Simulation summary

At the r2SCAN level, P_{i} in ZnMgO2 (Pmc21) (ordered alloy) (remark: this charge state isn't settled) shows a Bader charge of the P atom (defect charge +5) of 3.88 e, a Bader charge of the P atom (defect charge +3) of 2.29 e, a Bader charge of the P atom (defect charge +1) of 1.15 e, a Bader charge of the P atom (defect charge 0) of 0.37 e and a Bader charge of the P atom (defect charge -1) of -0.27 e.

According to r2SCAN+rVV10, a neutral P atom on N's site in GaN(0001)-(2×2):H with N adatoms (1.05 nm² slab cell) has a Bader charge of the P atom (in an adatom's place) of -0.18 e, a Bader charge of the P atom (in the second atomic layer) of -0.96 e, a Bader charge of the P atom (in the fourth atomic layer) of -1.10 e and a Bader charge of the P atom (in the sixth atomic layer) of -1.11 e.

According to r2SCAN, P_{Mg} in Zn3MgSe4 (P-43m) (ordered alloy) has a Bader charge of the P atom (defect charge +3) of 0.52 e, a Bader charge of the P atom (defect charge +2) of 0.48 e, a Bader charge of the P atom (defect charge +1) of 0.48 e, a Bader charge of the P atom (defect charge 0) of 0.30 e and a Bader charge of the P atom (defect charge -1) of 0.06 e.